Calculations on the aqueous cleavage of the Si-O bond of Si(OH)-O at a corner of the cage Si4O6, whose other corners bear H (a cluster model of SiO2) by OH⁻ (3 further explicit waters, etchant at 1 mol/L, associative path) with r²SCAN-D4/SMD//B3LYP-D4 (remark: this method missed its lab check) yield a Gibbs free energy of the reactant complex relative to the separated reactants at 25 °C of -37.2 kJ mol⁻¹, a Gibbs free energy of the first transition state (Si-O bond formation and 2 H transfers) relative to the separated reactants at 25 °C of 23.0 kJ mol⁻¹, a free energy of the adduct intermediate relative to the isolated reactants at 25 °C of -25.5 kJ mol⁻¹, a G(TS2) − G(separated reactants) for the Si–O bond-breaking step at 25 °C of -18.9 kJ mol⁻¹ and a Gibbs free energy of the product complex relative to the separated reactants at 25 °C of -103.7 kJ mol⁻¹.